{"formula": "trigonal RaCd2As2", "sg": "P-3m1", "xc": "hybrid DFT (HSE06)", "theoretical VBM–CBM gap [eV]": 0.7}
{"formula": "orthorhombic cadmium metatitanate", "sg": "Pmc21", "xc": "DFT (r2SCAN)", "total magnetic moment per atom [μB/atom]": 0.0}
{"formula": "KRuF6", "sg": "R-3", "xc": "DFT (r2SCAN)", "mean atomic volume [Å3/atom]": 14}
{"formula": "monoclinic GePO2F5", "sg": "C2", "xc": "an optimally tuned hybrid with spin-orbit coupling", "theoretical VBM–CBM gap [eV]": 10.7}
{"formula": "tetragonal Na4TeO5", "sg": "I4", "xc": "r²SCAN+rVV10", "ρ_calc [g cm⁻³]": 4.02, "energy relative to the most stable decomposition products [meV/atom]": 45, "cohesion energy [eV/atom]": 3.83}
{"formula": "monoclinic KPt2ScO6", "sg": "C2/m", "xc": "hybrid DFT (HSE06)", "theoretical VBM–CBM gap [eV]": 3.7}
{"formula": "rhombohedral silver(I) triflate", "sg": "R-3", "xc": "r²SCAN+D4", "total magnetic moment per atom [μB/atom]": 0.0}
{"formula": "Pu2VO6", "sg": "P4/nmm", "xc": "DFT (r2SCAN)", "mean atomic volume [Å3/atom]": 13}
{"formula": "hexagonal SrPtSi", "sg": "P63/mmc", "xc": "DFT (PBE)", "E_f [eV/atom]": -0.9}
{"formula": "Li2CoF5", "sg": "C2/c", "xc": "DFT (r2SCAN)", "total magnetic moment per atom [μB/atom]": 0.0}
{"formula": "RaNiI6", "sg": "R-3m", "xc": "r²SCAN+rVV10", "theoretical VBM–CBM gap [eV]": 0.0}
{"formula": "AgMnTiBr6", "sg": "P312", "xc": "r²SCAN+U+rVV10", "remark": "the magnetic order is undecided", "total magnetic moment per atom [μB/atom]": 0.0}
{"formula": "hexagonal U2PN", "sg": "P63/mmc", "xc": "r²SCAN+rVV10", "total magnetic moment per atom [μB/atom]": 0.0}
{"formula": "monoclinic LaNb3WO12", "sg": "Pm", "case": "temperature: 1200", "xc": "PET-MAD, by classical dynamics at 300 K", "linear thermal expansivity at 300 K by molecular dynamics using a universal machine-learned force field [×10⁻⁶ K⁻¹]": 2.9}
{"formula": "tetragonal PaRu2Si2", "sg": "I4/mmm", "xc": "DFT (r2SCAN)", "remark": "the magnetic order is undecided", "largest local moment [μ_B]": 0.28, "magnetization [T]": 0.05, "abs(P(EF)) [%]": 28, "magnetic energy difference ΔE = E_other − EFM (lowest-energy other order) [meV per magnetic atom]": 1}
{"formula": "ramsdellite manganese(IV) oxide", "sg": "Pnma", "case": "element: Li", "xc": "r²SCAN+U", "mean binding energy of lithium atoms occupying interstitial voids [eV/atom]": 3.27, "average Li intercalation voltage [V]": 3.27, "relative volume change on filling with lithium [%]": 14.6, "lithium uptake in atoms per formula unit": 0.5, "ΔE vs. competing phases (Li-filled host) [meV/atom]": 35}
{"formula": "monoclinic copper(II) niobate", "sg": "P21/c", "xc": "DFT (r2SCAN)", "E_f [eV/atom]": -2.4}
{"formula": "tetragonal CrHfF6", "sg": "I4/mmm", "xc": "DFT (r2SCAN)", "mean atomic volume [Å3/atom]": 17}
{"formula": "monoclinic strontium metavanadate", "sg": "C2/m", "xc": "r²SCAN+rVV10", "bulk modulus B0 [GPa]": 48}
{"formula": "orthorhombic Sc2Hf2Ru7As6", "sg": "Fmmm", "xc": "DFT (r2SCAN)", "modulus of rigidity [GPa]": 97.1, "E [GPa]": 250}
{"formula": "Sr3PbN", "sg": "Pm-3m", "xc": "DFT (PBE)", "mean atomic volume [Å3/atom]": 30}
{"formula": "monoclinic NaLiSb4", "sg": "C2/m", "xc": "hybrid DFT (HSE06)", "mean atomic volume [Å3/atom]": 30}
{"formula": "monoclinic Na3BiO4", "sg": "C2/m", "xc": "DFT (r2SCAN)", "energy relative to the most stable decomposition products [meV/atom]": 17}
{"formula": "Be6Ti5N9", "sg": "R-3m", "xc": "DFT (r2SCAN)", "E_f [eV/atom]": -1.5}